According to AM05, a bismuth atom occupying a germanium lattice site (Bi$_\text{Ge}$) (site 1 of 5) in C3 Ge5 Si4 Sn4 [P1] (1 in 10) (remark: doubtful: it includes the strain energy of another functional's geometry) has a ΔE$_{sub}$ of 1.47 eV.

At the AM05 level, a gold atom occupying a copper lattice site (Au$_\text{Cu}$) (next to 4 Cr and 8 Pt) in Cr1 Cu3 Pt4 [C2/m] (1 in 12) (remark: doubtful: the average over energy may be far from the value at the Fermi level itself, and can even change the other way) shows a spin polarization near E$_{F}$ of 30.17 %.

According to r²SCAN, neutral antisite arsenic on the gold sublattice (As$_\text{Au}$) in As1 Au1 Sr1 [P$\bar{6}$m2] (24-atom cell) has an avg. 1NN radial relaxation around the defect (+ outward, − inward) of 0.145 angstrom and a greatest distance moved by any host atom of 0.145 angstrom.

At the r²SCAN level, the (110) surface of GdHg [Pm-3m] (13.1 Å film) shows a specific surface energy of 0.91 J/m^2.